stillwellite-type LaSiBO₅ (space group P3₁), Al_Si center by HSE06 hybrid DFT (remark: further charges may be stable) → trap level E_t − E_v (+/0) 0.46 eV, donor ionization energy (+/0) 6.72 eV, acceptor ionization energy (0/−) 0.67 eV, trap depth E_c − E_t (0/−) 6.51 eV
CuAu-ordered Ga₂AsP (space group P4̄m2), V_As center, in the growth that favours it most by r2SCAN with HSE06 band edges → formation energy for E_F in the middle of the band gap 2.25 eV
tetragonal MgAs₂ (space group I4₁22), S_As center by r2SCAN with HSE06 band edges → free-to-bound emission linewidth at 300 K (hole capture in charge state 0) 0.43 eV
(101) orthorhombic Ba₂Bi₃ surface (space group Immm), terminated by half a layer of Bi over Ba by r2SCAN+rVV10 → electron work function 3.07 eV
triclinic ScPSe₃S (space group P1̄), Zr_Sc center by HSE06 hybrid DFT (remark: further charges may be stable) → trap level E_t − E_v (+/0) 1.53 eV, donor ionization energy (+/0) 0.47 eV
(101) orthorhombic NiUSe₃ surface (space group Pnma), terminated by 2 Se over U by r2SCAN meta-GGA → electron work function 4.47 eV
(100) tetragonal TaMoO₄ surface (space group I4₁md), terminated by O over TaMoO₂, from the bulk band edges by r2SCAN+U → electron affinity (EA) 4.67 eV
zinc-blende InAs (space group F4̄3m), Li_In center by r2SCAN+rVV10 with HSE06 band edges (remark: further charges may be stable) → acceptor ionization energy (0/−) 0.02 eV, trap depth E_c − E_t (0/−) 0.40 eV, trap level E_t − E_v (−/2−) 0.09 eV, trap depth E_c − E_t (−/2−) 0.34 eV
B4 ZnO, V_Zn-Si_Zn pair by HSE06 hybrid DFT → total magnetic moment in charge state +2 2 Bohr magnetons, total magnetic moment in charge state +1 1 Bohr magnetons, total magnetic moment in charge state 0 0 Bohr magnetons
(110) orthorhombic Mn₂FeGe₃ surface (space group Cmmm), terminated by MnGe over Ge and, on the other side, terminated by Ge over MnFe by r2SCAN meta-GGA → mean specific surface energy 1.32 J m-2, tensile surface stress averaged over both faces and all in-plane directions 0.1 N/m
(110) orthorhombic Ti₃VC₃ surface (space group Cmcm), terminated by TiC over TiC by r2SCAN meta-GGA → electron work function 3.73 eV
hexagonal Na₆MgS₄ (space group P6₃mc) by r2SCAN with HSE06 band edges → p-type pinning level above the valence band edge 0.76 eV, n-type doping limit below the CBM -0.16 eV
Sb₂S₁.₁₂₅Se₁.₈₇₅ (space group Pnma), random solid solution by r2SCAN+rVV10 → mean atomic volume 26.8 Å3/atom
alpha-Al₂O₃, N_O-N_O pair by HSE06 hybrid DFT (remark: N_O–N_O(+4) may not be converged; the host may rearrange around N_O–N_O(+4)) → total magnetic moment in charge state +4 0 Bohr magnetons
(110) orthorhombic NbReSi surface (space group Ima2), terminated by Nb over ReSi by r2SCAN meta-GGA → electron work function 3.92 eV
monoclinic AuSbO₃ (space group C2/m), V_Sb center, in equilibrium with the phases into which the crystal would decompose by r2SCAN with HSE06 band edges (remark: further charges may be stable; The perfect crystal gains by a distortion that a defect or a carrier set off in another calculation, so it is probably unstable at 0 K, and these numbers are for the undistorted form) → E_form at the VBM (q = -1) 5.32 eV, E_form at the VBM (q = -2) 5.72 eV, E_form at the VBM (q = -3) 6.93 eV